First-principles data

PBEsol on HSE06 geometries predicts that an aluminum dopant on a hafnium site (AlHf) in monoclinic HfO2 [P2_1/c, no. 14] (charge +1, spin 1, about C1 symmetry, nucleus: Hf with 7 O at 2.01 to 2.29 Å, 4.08 Å from the atom with the most spin) (remark: a lower, rearranged state exists; the isotropic part lacks core polarization) has an A_iso(¹⁷⁷Hf) of -7.29 MHz and a ¹⁷⁷Hf dipolar HFC A_dip (A∥ = A_iso + 2A_dip) of 0.05 MHz.